With a mean-field microkinetic model on optB88-vdW//rev-vdW-DF2 (worse than guessing on published processes), we obtain for thermal ALD of Ir on Ir(100) from Ir(CH2CHCH2)3, then O2 (doses: 10 Pa for 2 s then 100 Pa for 10 s, with 5 s purges) (remark: this model missed its lab check; the model has no sink for the precursor's carbon, so any that stays limits growth; self-limited growth) a net Ir GPC at 200 °C of 1.5 atoms/nm² and a net Ir GPC at 300 °C of 1.5 atoms/nm².